Simulation summary

At the r²SCAN+rVV10 level, NpKCs2Cl6 [R-3m, no. 166] shows a hole mass (along c) of 29 m_e.
At the r2SCAN level, GaPt2SrGe [P4/nmm, no. 129] shows an electrons per atom (filled shells, Pt 5d) of 9.1, a band centre from the Fermi level (filled shells, Pt 5d) of -3.65 eV, an electrons per atom (filled shells, Ga 4s) of 1.3, a band centre from the Fermi level (filled shells, Ga 4s) of -6.55 eV, an electrons per atom (filled shells, Ga 4p) of 2.2 and a band centre from the Fermi level (filled shells, Ga 4p) of -3.38 eV.
According to r²SCAN+U, VO2 [P21/c, no. 14] has an energy above hull of 25 meV/atom and a density of 4.46 g/cm³. Experiment gives VO2 (C4 (rutile type), P42/mnm) a density of 4.65 g/cm³.
At the r2SCAN level, Al2MoO6 [P42/mnm] shows a distance to the next valence band of 0.37 eV.
At the r²SCAN+rVV10 shifted to the HSE06 gap level, CaRb6I8 [R-3, no. 148] shows an onset of direct absorption at 1 per μm of 4.79 eV, a theoretical onset above band gap of 0.05 eV, an onset of direct absorption at 10 per μm of 5.39 eV, a direct absorption at 589 nm of 0.00 per μm and an efficiency of an ideal solar cell 0.5 μm thick by direct absorption of 0.0 %.
At the r²SCAN+rVV10 level, BaGa2Sb2 [Pnma] shows a mean Bader charge (Ba) of 1.30 e, a mean Bader charge (Ga) of 0.11 e and a mean Bader charge (Sb) of -0.76 e.
At the r2SCAN level, MnCu3Se2S2 [Cmm2, no. 35] shows a largest spin moment within a sphere of 2.59 μB.
According to r2SCAN, PtBaSi4 [C2/m, no. 12] has a states at the Fermi level of 0.17 per eV per atom.
According to r2SCAN, AgScSe2 [R3m] has a mean electron mass of 0.72 electron masses.
According to r2SCAN, Tm4Na5Si4O16F [I-4, no. 82] has a bulk modulus of 125 GPa.
According to r²SCAN+U, NaCo3H2As3O12 [C2/c, no. 15] has a mean electron mass of 0.42 electron masses.
At the r²SCAN+rVV10 level, MgBi3 [Imm2] shows a states at the Fermi level of 0.63 per eV per atom.
At the r²SCAN+rVV10 level, ZrScBa2S6 [P21/c, no. 14] shows a theoretical band gap of 0.00 eV.
At the r²SCAN+rVV10 level, BiY3Na4Te8 [R-3m, no. 166] shows a theoretical band gap of 1.85 eV.
At the r²SCAN+rVV10 level, C10H12Cl2CuO6 [C2/c, no. 15] shows a net moment of 0.00 μB per atom.
At the r2SCAN level, IrRuAcGe2 [I-4m2, no. 119] shows an absorption of a small sphere in water (400 to 700 nm) of 15 μm²/μm³ and an absorption of a small sphere in water (700 to 1350 nm) of 7.3 μm²/μm³.
At the HSE06 level, MoLaO4 [P4/nbm, no. 125] shows a theoretical least direct gap of 1.55 eV.
At the r2SCAN level, AlRhRuMn [F-43m, no. 216] (remark: metallic, and in good metals electrons carry most of the heat) shows a bulk over shear modulus of 1.69, a longitudinal sound speed of 6.48 km/s, a transverse sound speed of 3.72 km/s, a mean sound speed of 4.13 km/s, a Debye temperature of 519 K and a minimum lattice thermal conductivity of 1.4 W/(m K).
According to r²SCAN+rVV10 shifted to the HSE06 gap, PaLa3Rb3S8 [R-3m, no. 166] has a theoretical onset above band gap of 0.21 eV, an onset of direct absorption at 10 per μm of 4.62 eV, a direct absorption at 589 nm of 1.4 per μm and an efficiency of an ideal solar cell 0.5 μm thick by direct absorption of 14.7 %.
At the r2SCAN level, AuGeSiP3 [Cm, no. 8] shows a states at Fermi level with spin-orbit coupling of 0.09 per eV per atom.
At the r2SCAN level, CdPd5As [P4/mmm, no. 123] shows a states at the Fermi level of 0.29 per eV per atom.
According to r²SCAN+rVV10, InCsI4 [P21/c, no. 14] has a field gradient Vzz (Cs) of -1.93 ×10²¹ V/m², a field gradient's asymmetry (Cs) of 0.58, a quadrupole coupling size (Cs) of 0.160 MHz, a highest NQR line (Cs) of 0.033 MHz, a field gradient Vzz (In) of -2.72 ×10²¹ V/m² and a field gradient's asymmetry (In) of 0.34.
According to r2SCAN, Ni4ScB4 [P42/nmc, no. 137] has a theoretical band gap of 0.00 eV.
At the r2SCAN level, ScZrSnC [P-3m1] shows a resistivity times mean free path along worst axis of 58.3 ×10⁻¹⁶ Ω m².